Crystal  Symmetry  System  Theory  DOS within ~0.4 eV of EF [states/eV per atom]  Largest single-site spin moment (m_max) [Bohr magnetons]
orthorhombic iron selenide  Cmme, no. 67  +1.5% (001) biaxial strain  DFT-LDA  0.732  1.758